rhombohedral AlGa4P5 (R3m), (11-20) face, 7.7 Å slab by r2SCAN -> ionization energy 5.69 eV
trigonal Zn2HgTe3 (P3m1), (11-20) face, 8.8 Å slab by LDA -> ionization energy 5.31 eV
monoclinic Ge4SSeTe2 (Cm), (010) face, 4.0 Å slab by PBE -> ionization energy 4.49 eV
GeSiO4 (P-421m), (100) surface, 4.3 Å film by PBEsol -> ionization energy 8.68 eV
Sb4S3Te3, two-dimensional (2D) nanosheet by HSE06 (remark: doubtful) -> ionization energy 5.34 eV
GeCrTe3, vanadium on the Cr site in a sheet, 16.7% V doping by PBE -> ionization energy 4.97 eV
α-PbF2 (Pnma), (010) face, 5.8 Å slab by HSE06@PBE -> ionization energy 7.12 eV
CsI (Fm-3m), (001) surface, 7.6 Å film by PBE -> ionization energy 5.44 eV; vs experiment: CsI (Pm-3m): ionisation energy 6.4 eV (photoemission threshold)
RbAu (Pm-3m), (110) surface, 17.8 Å film by TPSS -> ionization energy 3.40 eV
m-ZrO2, (001) face, 7.8 Å slab by PBE -> ionization energy 7.25 eV
rhombohedral CrSiTe3 (R-3), two-dimensional (2D) nanosheet, number of layers: 1 by LDA -> ionization energy 5.21 eV
CdCl2, In on the Cd site in a sheet, 14.3% In doping by HSE06@PBE -> ionization energy 5.75 eV
triclinic SnSeS (P1), two-dimensional (2D) nanosheet, layer count 2 by HSE06@PBE (remark: doubtful) -> ionization energy 6.84 eV
trigonal SnO2 (P3_121), (0001) face, 10.4 Å slab by r2SCAN -> ionization energy 7.68 eV; vs experiment: SnO2 (P42/mnm): ionisation energy 8.6 eV
Bi2Te3 (R-3m), sheet, 1 layer by PBE -> ionization energy 5.37 eV; vs experiment: Bi2Te3 (R-3m): ionisation energy 5.3 eV (photoemission threshold)
trigonal ZnSiN2 (P3m1), (11-20) face, 4.6 Å slab by revPBE+D3(BJ) -> ionization energy 5.44 eV